Within GGA-PBEsol, MoCo2Pt in I4/mmm (in the unit cell of MoCo2Ni) is found to have a density of states within about 0.2 eV of the Fermi level of 1.089 states/eV per atom, a mean Fermi velocity of 2.670 10⁵ m/s, a spin polarisation near the Fermi level of -9.26 % and a largest spin moment on one atom of 0.314 μB.
Hf3Rh in Cmcm was studied in GGA-PBEsol, where its density of states within about 0.2 eV of the Fermi level equals 0.932 states/eV per atom, its shear modulus (Hill average) equals 34.28 GPa, its Young's modulus (Hill average) equals 94.85 GPa, its Poisson's ratio (Hill average) equals 0.384, its longitudinal speed of sound in a polycrystal equals 3.633 km/s and its transverse speed of sound in a polycrystal equals 1.579 km/s.
Within HSE12s, BaYCu2Pb2 in P-3m1 is found to have a density of states within about 0.2 eV of the Fermi level of 0.376 states/eV per atom.
Sc5FeAg4 in P4/mmm was studied in r2SCAN meta-GGA, where its density of states within about 0.2 eV of the Fermi level equals 0.701 states/eV per atom.
Within SOGGA, Ba2IrCuGa4 in Amm2 is found to have a density of states within about 0.2 eV of the Fermi level of 0.551 states/eV per atom.
Within r2SCAN meta-GGA, TiSn in P63/mmc is found to have a density of states within about 0.2 eV of the Fermi level of 0.434 states/eV per atom.
VCu3 in Pm-3m (in the unit cell of VIr3) was studied in WC, where its density of states within about 0.2 eV of the Fermi level equals 0.652 states/eV per atom, its mean Fermi velocity equals 3.690 10⁵ m/s, its spin polarisation near the Fermi level equals -3.41 % and its largest spin moment on one atom equals 2.141 μB.
NiAs-type PtSn in P63/mmc ([11-20]–[1-100] shear strain: +1.2%) was studied in GGA-PBEsol, where its density of states within about 0.2 eV of the Fermi level equals 0.367 states/eV per atom, its mean Fermi velocity equals 9.673 10⁵ m/s, its energy relative to the unstrained cell equals 0.180 meV/atom and its shear stress equals 0.261 GPa.
Within DFT-LDA, hafnium indium carbide MAX phase (uniaxial [1-100] strain of -3%) is found to have a density of states within about 0.2 eV of the Fermi level of 0.255 states/eV per atom.
Within r2SCAN meta-GGA, RhCo6Pt in P4/mmm (-3% (100) biaxial strain) is found to have a density of states within about 0.2 eV of the Fermi level of 0.785 states/eV per atom, a spin polarisation near the Fermi level of -62.28 % and a largest spin moment on one atom of 2.043 μB.
Within r2SCAN+D3(BJ)-ATM, Sc3TiSn2N2 in P3m1 (biaxially strained by +1.6% in the (0001) plane, cell otherwise fixed) is found to have a density of states within about 0.2 eV of the Fermi level of 0.402 states/eV per atom, an energy relative to the unstrained cell of 7.989 meV/atom and a mean in-plane stress, positive in tension of 4.773 GPa.
Within optB86b-vdW, Pd5SnAs2 in Immm (in the unit cell of Ni5SnAs2) is found to have a density of states within about 0.2 eV of the Fermi level of 0.387 states/eV per atom.
Within optB88-vdW, Ge3SSe3Te2 in P3m1 (biaxially strained by -3.6% in the (0001) plane, cell otherwise fixed) is found to have a density of states within about 0.2 eV of the Fermi level of 0.479 states/eV per atom.
Y3Zn2Ga in P-3m1 (biaxially strained by +2.4% in the (0001) plane, cell otherwise fixed) was studied in r2SCAN+SOC, where its density of states within about 0.2 eV of the Fermi level equals 0.734 states/eV per atom, its energy relative to the unstrained cell equals 13.32 meV/atom and its mean in-plane stress, positive in tension equals 3.708 GPa.
YCr2Ga2 in I4/mmm was studied in r2SCAN meta-GGA, where its density of states within about 0.2 eV of the Fermi level equals 0.586 states/eV per atom and its largest spin moment on one atom equals 3.557 μB.
Sr2MgCd3 in Cm was studied in GGA-PBEsol, where its density of states within about 0.2 eV of the Fermi level equals 0.688 states/eV per atom, its shear modulus (Hill average) equals 14.45 GPa, its Young's modulus (Hill average) equals 38.00 GPa, its Poisson's ratio (Hill average) equals 0.315, its longitudinal speed of sound in a polycrystal equals 3.203 km/s and its transverse speed of sound in a polycrystal equals 1.664 km/s.
Ta2GaSe2 in R-3m (-0.75% biaxial strain in the (0001) plane) was studied in r2SCAN+D3(BJ), where its density of states within about 0.2 eV of the Fermi level equals 0.426 states/eV per atom, its energy relative to the unstrained cell equals 1.349 meV/atom and its mean in-plane stress, positive in tension equals -1.391 GPa.
TiCr5Ga2 in P-4m2 was studied in GGA-PBEsol, where its density of states within about 0.2 eV of the Fermi level equals 0.783 states/eV per atom.
TiIrGa5 in P4/mmm was studied in GGA-PBEsol, where its density of states within about 0.2 eV of the Fermi level equals 0.475 states/eV per atom.
Within AM05, Fe3N2 in R-3c is found to have a density of states within about 0.2 eV of the Fermi level of 1.224 states/eV per atom.
PtGe3Ni2Si3 in Amm2 (under 12 GPa pressure) was studied in DFT-LDA (remark: doubtful), where its density of states within about 0.2 eV of the Fermi level equals 0.368 states/eV per atom.
Within MGGAC, CdAg4As2 in R-3m is found to have a density of states within about 0.2 eV of the Fermi level of 0.103 states/eV per atom.
Hf2AlN in R3m was studied in AM05, where its density of states within about 0.2 eV of the Fermi level equals 0.359 states/eV per atom and its mean Fermi velocity equals 5.004 10⁵ m/s.
Within DFT-LDA, Ni2AuAl in F-43m is found to have a density of states within about 0.2 eV of the Fermi level of 0.569 states/eV per atom and a mean Fermi velocity of 5.619 10⁵ m/s.
NbTe2 in Fmm2 was studied in rVV10, where its density of states within about 0.2 eV of the Fermi level equals 1.020 states/eV per atom and its mean Fermi velocity equals 2.353 10⁵ m/s.
Within GGA-PBEsol, TaNb2Si2 in P4/mbm (+1.6% biaxial strain in the (110) plane) is found to have a density of states within about 0.2 eV of the Fermi level of 0.619 states/eV per atom, an energy relative to the unstrained cell of 8.854 meV/atom and a mean in-plane stress, positive in tension of 5.954 GPa.
Within HSE06 hybrid DFT, Na2CuSnCl6 in R3 (at 1 GPa) is found to have a density of states within about 0.2 eV of the Fermi level of 0.177 states/eV per atom.
Within PBEsol+SOC, CoIrAl2Cu2 in C2/m (remark: doubtful: the cells may differ in a second way, such as a distortion that only some of them made, so their differences needn't come from the stated change) is found to have a density of states within about 0.2 eV of the Fermi level of 0.561 states/eV per atom.
Sn3Si2C3 in Fmm2 (in the unit cell of Ge3Si2C3) was studied in vdW-DF2, where its density of states within about 0.2 eV of the Fermi level equals 0.079 states/eV per atom.
GaSnBi in I4mm (biaxially strained by +1% in the (100) plane, cell otherwise fixed) was studied in rev-vdW-DF2, where its density of states within about 0.2 eV of the Fermi level equals 0.527 states/eV per atom and its mean Fermi velocity equals 10.37 10⁵ m/s.
aluminum diboride in P6/mmm was studied in AM05, where its density of states within about 0.2 eV of the Fermi level equals 0.125 states/eV per atom.
Within HSE03, δ-WN in P-6m2 is found to have a density of states within about 0.2 eV of the Fermi level of 0.446 states/eV per atom and a mean Fermi velocity of 8.041 10⁵ m/s.